First-principles data

Within PBEsol, Ba3Sc2Cu2O5Se2 in I4/mmm is found to have a static dielectric constant of 23.4.
Within HSE06, Cs3KH4 in Cmmm is found to have a formation energy of -0.18 eV/atom.
Within HISS, AuTi<sub>4</sub>SiC<sub>2</sub> in P-6m2 is found to have a density of states within about 0.2 eV of the Fermi level of 0.308 states/eV per atom.
Be<sub>3</sub>CdSe<sub>3</sub>Te in R3m was studied in r2SCAN, where its formation energy equals -0.69 eV/atom.
Within HISS+SOC, AlIn3AsSb3 in Pmm2 is found to have an electron effective mass of 0.06 m_e.
Within PBEsol, RbKCaSnO4 in P2/m (remark: without LO-TO splitting) is found to have a highest zone-center phonon of 512 cm-1.
Within PBEsol, half-Heusler IrTaGe is found to have a volume of 17.6 Å³/atom.
Within PBEsol, NiVEuAs<sub>2</sub> in I-4m2 is found to have a transverse speed of sound in a polycrystal of 2.226 km/s and an elastic Debye temperature of 283.8 K.